{"formula": "orthorhombic Co2Si", "xc": "r2SCAN", "net magnetic moment μ [μ_B/atom]": 0.51}
{"formula": "Fe4Ni", "sg": "Fmmm", "xc": "r2SCAN", "avg. imaginary dielectric constant from band-to-band transitions (800–2500 nm)": 20.7, "⟨σ_abs⟩/V over the 700–1350 nm band for a small sphere in H₂O [μm² per μm³]": 5.9, "⟨σ_abs⟩/V over the 400–700 nm band for a small sphere in H₂O [μm² per μm³]": 15.4}
{"formula": "NdPtIn", "sg": "P-62m, No. 189", "xc": "r2SCAN", "volume [Å³/atom]": 23.0}
{"formula": "Cs2AgAlCl6", "sg": "Fm-3m, No. 225", "xc": "HSE06", "calculated lowest direct bandgap [eV]": 3.77, "calculated band gap in the presence of spin-orbit coupling [eV]": 3.74}
{"formula": "Cu2SnTeS2", "sg": "Cmc21, No. 36", "xc": "r²SCAN+rVV10", "mass density [g/cm3]": 5.45, "decomposition energy (negative if stable) [meV per atom]": 54, "cohesive energy of the solid [eV/atom]": 3.70}
{"formula": "PbGe3", "sg": "P-4m2, No. 115", "case": "wavelength: 1000, thickness: 10", "xc": "r²SCAN+rVV10, for the best-conducting or the mean polarisation", "remark": "above a zero of ε1 at 0.32 eV that is too damped to count", "E_pl of the lowest plasmon mode (best-conducting or average polarization) [eV]": 14.75}
{"formula": "Ca2BN2F", "sg": "Pnma", "case": "(210) surface", "xc": "r2SCAN", "surface energy [J m⁻²]": 0.67}
{"formula": "CsN", "sg": "Immm, No. 71", "xc": "r2SCAN", "largest atomic magnetic moment [μ_B]": 0.26, "magnetisation μ_0M [T]": 0.00, "energy of the lowest non-ferromagnetic order relative to the ferromagnetic state [meV per magnetic atom]": -18}
{"formula": "PrRh6P4", "sg": "P-6, No. 174", "xc": "r2SCAN", "enthalpy of formation [eV/atom]": -0.94}
{"formula": "ScB4", "sg": "P4/mbm", "xc": "time-dependent r²SCAN", "energy of the dominant peak in the electron energy-loss spectrum from time-dependent DFT [eV]": 21.5}
{"formula": "ErMn2Si2", "sg": "I4/mmm, No. 139", "xc": "r2SCAN", "mass density [g/cm3]": 7.14, "decomposition energy (negative if stable) [meV per atom]": -56, "density of states at the Fermi energy [per eV per atom]": 0.37}
{"formula": "ordered ScMg0.75Zn0.25", "sg": "P4/mmm, No. 123", "xc": "r2SCAN", "enthalpy of formation [eV/atom]": -0.12}